Computed values

Crystal	System	Theory	Alloy formation energy referenced to the corresponding HfPtSe4 and HfPtS4 sheets [meV per atom]
Pt2Hf2Se3S5	2D sheet	PET-MAD-S 1.6+D3(BJ) (machine-learned potential)	-14.46